Simulation summary

Compound  Space group  Case  Functional  Result  observed
WMoAl10  P312  -  PBE  volume 15 Å³/atom  -
ZrO2 (zirconium oxide)  P4_2/nmc  uniaxially strained by +2.4% along [001]  PBE  calculated band gap 4.1 eV  unstrained ZrO2 (tetragonal, P42/nmc): band gap = 5.8 eV
TiSi (titanium monosilicide)  Cmmm  at 2.5 gigapascals  r2SCAN  volume 14 Å³/atom  -
titanium(IV) oxide(B)  -  ε = +1.5% along [010], all other strain components zero  vdW-DF-cx  calculated band gap 2.7 eV  TiO2 (TiO2 (B), C2/m): band gap = 3.0 eV (n-type)
BaCaTi2O6  Pm  at 12 gigapascals  PW91  volume 12 Å³/atom  -
RuCoPtSi6  Imm2  -  PBE  density 6.571 g/cm³; lattice constant a 3.877 Å  -
Cd2ZnS2Se  P3m1  +2.25% [0001]/[1-100] shear strain  HSE06@PBE  calculated smallest direct gap 1.429 eV  -
MoFe2B4  Immm  uniaxially strained by +0.75% along [001]  LDA (VWN)  magnetic moment 0.2 μB/atom  -